[rev-vdW-DF2] PbSi3C3Sn (P3m1), +3% [11-20] uniaxial strain, lateral dimensions fixed: stress along the uniaxial loading direction (positive for tension) = 6.766 GPa
[vdW-DF2] PdCo (R-3m): net magnetic moment μ = 1.1 μ_B/atom; vs expt.: PdCo (phase not stated): saturation moment per atom 1.16 μB